a free-standing (101) film of 7 cation layers cut from non-polar orthorhombic (Pbcn) Hf0.5Zr0.5O2, indexed on a 4.9 × 5.7 × 5.2 Å cell, Hf and Zr in alternate planes, bare / one-shot HSE06 on r2SCAN+rVV10 orbitals and geometries (remark: not checked against measurements) / γ_surf (mean of both faces) 1.55 J/m² / energy with respect to the bulk monoclinic (P21/c) phase 647.8 meV per cation / bulk energy difference ΔE, parent phase minus monoclinic (P21/c) phase 82.2 meV per cation
a free-standing (001) film of 6 cation layers cut from antipolar orthorhombic (Pbca) ZrO2, indexed on a 10.1 × 5.3 × 5.1 Å cell, with 2 H2O taken up on each face per 53 Å² cell / LDA on r2SCAN+rVV10 geometries (remark: the same calculation in r2SCAN+rVV10 missed its lab check) / γ_surf (mean of both faces, relative to the crystal and free H2O at 0 K) 0.47 J/m² / binding energy per adsorbed H2O relative to the pristine film (negative for favorable binding) -2.416 eV
T-phase (P42/nmc) HfO2 (101) film with 8 layers of metal ions and vacuum on both sides, (a, b, c) = (3.6, 3.6, 5.2) Å for indexing, 2:1 F-for-O exchange on both faces, 4 O replaced per face per 45 Å² cell / r2SCAN on r2SCAN+rVV10 geometries (remark: not checked against measurements; it may have no barrier to the lower form; only metastable) / γ_surf (mean of both faces, relative to the crystal and free HF and H2O at 0 K) -1.09 J/m² / relative energy (references: monoclinic P21/c bulk, free HF and free H2O, 0 K) -42.3 meV per cation / formation energy of the F-substituted slab from the clean slab and HF with loss of H2O, per O replaced by 2 F (negative if favourable) -1.678 eV / vacuum-level difference ΔE_vac between the two sides (absolute value) 0.16 eV